First-principles data

We ran r2SCAN+rVV10 on the reaction OH* + BuSH → SBu* + H2O (BuSH = butanethiol) on amorphous HfO2 surface bearing 6.7 OH groups per nm² (1.19 nm² cell) (remark: this method missed its lab check on barriers; one patch of a glass that a learned potential made) and found that its E_a from the adsorbed state is 0.59 eV and its transition-state level, with the zero of energy at the separated reactants is -0.52 eV.
When the reaction [C6H6N]* + Ru(EtCp)(NC4H4) → EtCp* + [C6H6N]Ru(NC4H4) (Ru(EtCp)(NC4H4) = (ethylcyclopentadienyl)(pyrrolyl)ruthenium) at a full inhibitor layer of aniline (bound by aniline → C6H6N* + ½ H2; 5.4 per nm²) on bare Cu(111) (1.48 nm² cell, gas at 10 Pa) is calculated with transition-state theory on r2SCAN+rVV10 (remark: not checked against measurements; a higher saddle may lie on the way; a surface atom is drawn up, over an unknown barrier; no saddle was found; the products lie above the transition state; with estimated vibrations), the base-10 logarithm of the per-site net rate in s⁻¹ at 150 °C, assuming no competing reactions is -53.4, the base-10 logarithm of the per-site net rate in s⁻¹ at 250 °C, assuming no competing reactions is -42.6 and the base-10 logarithm of the per-site net rate in s⁻¹ at 350 °C, assuming no competing reactions is -35.3.
We ran transition-state theory on ωB97M-V//r2SCAN+rVV10 on the reaction Mo(NtBu)2(NMe2)* + H2 → MoH(NtBu)2* + HNMe2 on β-Si3N4(0001) with 6.0 OH and 6.0 NH per nm², carrying the product of O-H* + Mo(NtBu)2(NMe2)2 → O-Mo(NtBu)2(NMe2)* + HNMe2 (1.50 nm² cell, gas at 10 Pa) (remark: not checked against measurements; the precursor's own reaction is doubtful; the reference surface relaxed to a lower form; the slab has a lower form) and found that its log10 of the reverse rate constant in s⁻¹ at 250 °C is -2.5, its Arrhenius desorption energy E_des of the gaseous product, T = 250 °C is 0.92 eV, its log10 of the rate coefficient for desorption of the gaseous product in s⁻¹ at 250 °C is 8.7 and its log10 of the reactive sticking probability at 250 °C is -17.4.
When the reaction C8H11O2Si* + H2 → C8H12O2Si + H* at a full inhibitor layer of trimethoxy(phenyl)silane (bound by SiPh(OMe)3 + H* → SiC8H11O2* + CH4O; 1.8 per nm²) on amorphous Al2O3 surface bearing 7.2 OH groups per nm² (1.11 nm² cell, gas at 10 Pa) is calculated with transition-state theory on ωB97M-V//r2SCAN+rVV10 (remark: r2SCAN+rVV10 missed its lab check on layers' densities and losses; a higher saddle may lie on the way; one patch of a glass that a learned potential made; the slab has a lower form), the Arrhenius activation energy referenced to the adsorbed state at 250 °C is 2.14 eV, the log10 of the first-order rate constant for reaction of the adsorbed species, in s⁻¹, at 250 °C is -10.1 and the log10 of the reactive sticking probability at 250 °C is -23.5.
When the reaction C6H9* + H2O → hexyne + OH* at a full inhibitor layer of 3-hexyne (bound by hexyne → C6H9* + ½ H2; 3.0 per nm²) on bare Pt(111) surface (1.67 nm² cell) is calculated with r2SCAN+rVV10, the d_TS(H–C) of the bond formed in the reaction is 1.31 Å, the d_TS(O–H) of the bond cleaved in the reaction is 1.30 Å, the smallest of the 5 scissile carbon–platinum bond distances at the transition state is 2.00 Å, the longest of the 5 scissile C–Pt bond lengths in the TS geometry is 2.35 Å, the lower bound on the imaginary frequency of the transition state is 1275 1/cm and the zero-point energy correction to the transition-state energy relative to the separated reactants is -0.05 eV.
When MoO2Cl2 adsorbed on a full inhibitor layer of methanesulfonic acid (bound by MeSO3H → CH3SO3* + ½ H2; 5.6 per nm²) on TiN(100) (clean surface) (1.78 nm² cell) is calculated with transition-state theory on optB88-vdW//r2SCAN+rVV10 (remark: not checked against measurements; its electronic state is in doubt; with estimated vibrations), the log10 of the first-order rate constant for molecular desorption in s⁻¹ at 250 °C is 12.9.
We ran transition-state theory on r2SCAN+rVV10 on the reaction MoO2Cl2 → MoO2Cl2* (between the inhibitors) at a full inhibitor layer of butanethiol (bound by BuSH → C4H9S* + ½ H2; 5.9 per nm²), less one molecule per cell, on bare Mo(110) (1.54 nm² cell, gas at 10 Pa) (remark: not checked against measurements; from a constrained structure, not a true saddle; the adsorbed precursor is ionized, so this holds only at about one per cell; the top may be a constrained point on the way into the layer; with estimated vibrations) and found that its log10 A (s⁻¹), reaction from the adsorbed state, 400 °C is 12.2 and its log10 of the first-order rate constant for reaction of the adsorbed species, in s⁻¹, at 400 °C is 8.4.
We ran r2SCAN+rVV10 on the reaction O-H* + AlMe3 → O-AlMe2* + CH4 (AlMe3 = trimethylaluminium) on native-oxide model for ruthenium consisting of a disordered RuO2 layer on Ru(0001) with 3.8 OH per square nanometre (1.57 nm² cell) (remark: one patch of a glass that a learned potential made; the reference surface relaxed to a lower form) and found that its Bader charge of the reacting Al atom at the transition state is 2.44 e and its Bader charge of the reacting C atom at the transition state is -0.64 e.
When tricarbonyl(trimethylenemethane)ruthenium adsorbed on a full inhibitor layer of imidazole (bound by imidazole → C3H3N2* + ½ H2; 4.4 per nm²), less one molecule per cell, on bare Ru(0001) (1.57 nm² cell) is calculated with transition-state theory on r2SCAN+rVV10 (remark: not checked against measurements; with estimated vibrations), the molecular desorption activation energy from the local Arrhenius slope at 250 °C is 0.71 eV, the log10 of the prefactor of molecular desorption in s⁻¹ at 250 °C is 17.6, the log10 of the first-order rate constant for molecular desorption in s⁻¹ at 150 °C is 9.1, the log10 of the first-order rate constant for molecular desorption in s⁻¹ at 250 °C is 10.7 and the log10 of the first-order rate constant for molecular desorption in s⁻¹ at 350 °C is 11.8.
We ran HSE06-D3(BJ)//r2SCAN+rVV10 on the reaction MoF6 → MoF5* + F* on hexagonal-phase La2O3(0001) hydroxylated to 10.0 OH groups/nm² (1.20 nm² cell) (remark: r2SCAN+rVV10 missed its lab check on barriers; includes a surface proton's move; other bonds change too; the slab has a lower form; the surface has many forms, and lower ones may exist) and found that its E_a from the adsorbed state is 0.90 eV.
When the reaction Ru(tmm)(CO)3 → Ru(tmm)(CO)2* + CO (Ru(tmm)(CO)3 = tricarbonyl(trimethylenemethane)ruthenium) at a full inhibitor layer of (dimethylamino)trimethylsilane (bound by SiMe3(NMe2) + H* → SiC3H9* + C2H7N; 3.3 per nm²), less one molecule per cell, on Si0.5Ge0.5(100) with OH on each dimer's Si and H on its Ge, on alternate sides of the row (1.22 nm² cell) is calculated with rev-vdW-DF2//r2SCAN+rVV10 (remark: not checked against measurements; a spectator ligand has slipped on or left its metal; from a constrained structure, not a true saddle; one random arrangement of the alloy; the constraint may raise the top; the true top may be higher), the transition-state level, with the zero of energy at the separated reactants is 1.63 eV, the E_a from the adsorbed state is 2.09 eV and the increase in TS energy caused by the inhibitor, relative to the uninhibited surface, each at its best site is 0.54 eV.
When the reaction MoO2Br* + H2 → MoHOBr(OH)* on Cu2O(100) bearing 5.6 bridging OH per nm², as a model of copper's native oxide, with the product of MoO2Br2 reacting at O-H* to give O-MoO2Br* and HBr (1.43 nm² cell) is calculated with HSE06-D3(BJ)//r2SCAN+rVV10 (remark: not checked against measurements; its electronic state is in doubt; the path was followed in a higher electronic state), the ΔE_r for forming the adsorbed products from the non-interacting reactants is 0.38 eV.
When tricarbonyl(trimethylenemethane)ruthenium adsorbed on a full inhibitor layer of butanethiol (bound by BuSH + NH2* → C4H9S* + NH3; 3.4 per nm²), less one molecule per cell, on Si(100)-(2×1) with one Si–NH2 and one Si–H per dimer and all Si–NH2 sites along the same edge of the row (1.18 nm² cell) is calculated with transition-state theory on optB88-vdW//r2SCAN+rVV10 (remark: not checked against measurements; with estimated vibrations), the molecular desorption activation energy from the local Arrhenius slope at 250 °C is 0.70 eV, the log10 of the first-order rate constant for molecular desorption in s⁻¹ at 150 °C is 9.1, the log10 of the first-order rate constant for molecular desorption in s⁻¹ at 250 °C is 10.8 and the log10 of the first-order rate constant for molecular desorption in s⁻¹ at 350 °C is 11.8.
We ran rev-vdW-DF2//r2SCAN+rVV10 on the reaction Ru(PhEt)(Et-chd) → Ru(Et-chd)* + PhEt* (Ru(PhEt)(Et-chd) = (1-ethyl-1,4-cyclohexadiene)(ethylbenzene)ruthenium) on bare Co(0001) surface (1.47 nm² cell) (remark: r2SCAN+rVV10 missed its lab check on barriers; from a constrained structure, not a true saddle; the adsorbed molecule has a nearly broken bond) and found that its E_a from the adsorbed state is 0.29 eV.
When the reaction O-H* + Ru(EtCp)2 → O-Ru(EtCp)* + EtCpH (Ru(EtCp)2 = bis(ethylcyclopentadienyl)ruthenium) at a full inhibitor layer of butanethiol (bound by BuSH + OH* → C4H9S* + H2O; 5.5 per nm²), less one molecule per cell, on hydroxylated (0001) surface of wurtzite ZnO with 5.6 bridging OH groups per nm² (1.44 nm² cell, gas at 10 Pa) is calculated with transition-state theory on r2SCAN+rVV10 (remark: not checked against measurements; from a constrained structure, not a true saddle; the final products' energy is unknown; the polar slab has an unscreened field; with estimated vibrations), the base-10 logarithm of the per-site net rate in s⁻¹ at 150 °C, assuming no competing reactions is -48.0, the base-10 logarithm of the per-site net rate in s⁻¹ at 250 °C, assuming no competing reactions is -39.1 and the base-10 logarithm of the per-site net rate in s⁻¹ at 350 °C, assuming no competing reactions is -33.1.
When the reaction Hf(NEtMe)4 → Hf(NEtMe)3* + NEtMe* (Hf(NEtMe)4 = tetrakis(ethylmethylamido)hafnium) at a full inhibitor layer of butanethiol (bound by BuSH → C4H9S* + ½ H2; 6.1 per nm²) on bare W(110) surface (1.48 nm² cell, gas at 10 Pa) is calculated with transition-state theory on optB88-vdW//r2SCAN+rVV10 (remark: not checked against measurements; a surface atom is drawn up, over an unknown barrier; from a constrained structure, not a true saddle; with estimated vibrations), the log10 of the first-order rate constant for reaction of the adsorbed species, in s⁻¹, at 250 °C is -90.7.
We ran optB88-vdW//r2SCAN+rVV10 on tricarbonyl(trimethylenemethane)ruthenium adsorbed on a full inhibitor layer of aniline (bound by aniline → aniline*; 1.3 per nm²), less one molecule per cell, on bare Ir(111) surface (1.59 nm² cell) (remark: not checked against measurements) and found that its E_ads of the molecule (negative = bound) is -2.69 eV.
We ran transition-state theory on rev-vdW-DF2//r2SCAN+rVV10 on the reaction O-H* + NiCp2 → O-Ni(C5H5)* + CpH (NiCp2 = bis(cyclopentadienyl)nickel) on methylated a-SiO2 slab modeling SiOCH, bearing 2.8 Si-CH3 groups and 1.4 OH groups per nm² (1.45 nm² cell, gas at 10 Pa) (remark: not checked against measurements; its electronic state is in doubt; one patch of a glass that a learned potential made; the slab may have a lower form) and found that its Arrhenius desorption energy E_des of the gaseous product, T = 250 °C is 0.42 eV and its log10 of the rate coefficient for desorption of the gaseous product in s⁻¹ at 250 °C is 12.8.
When the reaction [C6H5N]H* + Hf(NMe2)4 → [C6H5N]Hf(NMe2)3* + HNMe2 (Hf(NMe2)4 = tetrakis(dimethylamido)hafnium) at a full inhibitor layer of aniline (bound by aniline → C6H6N* + H*; 3.6 per nm²), less one molecule per cell, on bare Si-Co-Si-terminated CoSi2(111) surface (1.10 nm² cell) is calculated with optB88-vdW//r2SCAN+rVV10 (remark: not checked against measurements), the reaction energy to the fully separated products, referenced to the separated reactants is -0.09 eV.
We ran transition-state theory on r2SCAN+rVV10 on the reaction Ru(EtCp)* + H2 → RuH(EtCp)* + H* (with that H on an atom that held the fragment) on amorphous WO3 with 4.1 OH per nm² (a model of tungsten's native oxide), carrying the product of O-H* + Ru(EtCp)(NC4H4) → O-Ru(EtCp)* + pyrrole (1.46 nm² cell, gas at 10 Pa) (remark: not checked against measurements; includes a rearrangement of the surface; one patch of a glass that a learned potential made; the product can fall back, so it assumes a further step that takes 1 s; the reference surface relaxed to a lower form) and found that its base-10 logarithm of the per-site net rate in s⁻¹ at 150 °C, assuming no competing reactions is -15.9, its base-10 logarithm of the per-site net rate in s⁻¹ at 250 °C, assuming no competing reactions is -14.8, its base-10 logarithm of the per-site net rate in s⁻¹ at 350 °C, assuming no competing reactions is -14.1 and its base-10 logarithm of the per-site net rate in s⁻¹ at 450 °C, assuming no competing reactions is -13.6.
We ran transition-state theory on r2SCAN+rVV10 on MoO2Cl2 adsorbed on a full inhibitor layer of (dimethylamino)trimethylsilane (bound by SiMe3(NMe2) → SiC5H14N* + ½ H2; 1.9 per nm²) on bare cubic TaN(100), distorted (1.54 nm² cell) (remark: not checked against measurements; its electronic state is in doubt; the ideal slab's distortion is peculiar to this cell; with estimated vibrations) and found that its molecular desorption activation energy from the local Arrhenius slope at 400 °C is 5.82 eV, its log10 of the prefactor of molecular desorption in s⁻¹ at 400 °C is 19.8, its log10 of the first-order rate constant for molecular desorption in s⁻¹ at 250 °C is -36.3, its log10 of the first-order rate constant for molecular desorption in s⁻¹ at 400 °C is -23.8 and its log10 of the first-order rate constant for molecular desorption in s⁻¹ at 550 °C is -15.9.
We ran HSE06-D3(BJ)//r2SCAN+rVV10 on the reaction [C6H6N]* + Ru(tmm)(CO)3 → [C6H6N]Ru(tmm)(CO)2* + CO (Ru(tmm)(CO)3 = tricarbonyl(trimethylenemethane)ruthenium) at a full inhibitor layer of aniline (bound by aniline + OH* → C6H6N* + H2O; 3.6 per nm²), less one molecule per cell, on wurtzite CoO(0001) with 5.7 bridging OH per nm² (a model of cobalt's native oxide) (1.40 nm² cell) (remark: not checked against measurements; a higher saddle may lie on the way; from a constrained structure, not a true saddle; the constraint may raise the top) and found that its transition-state level, with the zero of energy at the separated reactants is 3.07 eV and its E_a from the adsorbed state is 3.82 eV.
When the reaction RuCp2 → Ru(C5H5)* + C5H5* (RuCp2 = bis(cyclopentadienyl)ruthenium) on native oxide of molybdenum, modeled as amorphous MoO3 with 4.1 OH per nm² (1.46 nm² cell) is calculated with r2SCAN+rVV10 (remark: one patch of a glass that a learned potential made), the newly formed Ru-O bond length in the product is 2.03 Å and the newly formed C-Mo bond length in the product is 2.29 Å.
We ran ωB97M-V//r2SCAN+rVV10 on the reaction O-H* + MoO2Cl2 → O-MoO2Cl* + HCl on GaN(0001) surface terminated by OH on three quarters of the top Ga and by H2O on the remaining quarter (1.05 nm² cell) (remark: r2SCAN+rVV10 missed its lab check on barriers; a lower path may exist; other bonds change too; the polar slab has an unscreened field; the slab has a lower form) and found that its transition-state level, with the zero of energy at the separated reactants is -0.22 eV.